In$_{3}$AlP$_{2}$Sb$_{2}$ (Cm, no. 8) | SevenNet-0 (machine-learned potential) (remark: without LO-TO splitting) | highest-frequency Γ mode without LO–TO splitting 375 1/cm